When BeIrP [P213, no. 198] is calculated with r²SCAN, the net spin moment is 0.00 μB per atom.
We ran r²SCAN on MgPdSn [P-62m, no. 189] and found that its net spin moment is 0.00 μB per atom.
We ran r2SCAN+rVV10 on NaCl-type yttrium antimonide and found that its net spin moment is 0.00 μB per atom.
We ran r2SCAN+rVV10 on CsCrI3 [Pm-3m] and found that its net spin moment is 0.80 μB per atom.
We ran vdW-DF-cx on BiF5Tl2 [Fmm2, no. 42] and found that its net spin moment is 0.00 μB per atom.
When GeS4Sr3 [R3m, no. 160] is calculated with r²SCAN, the net spin moment is 0.00 μB per atom.
We ran r²SCAN on BaGeH [Cmcm] and found that its net spin moment is 0.00 μB per atom.
We ran r²SCAN on BiSr [Cmcm, no. 63] and found that its net spin moment is 0.00 μB per atom.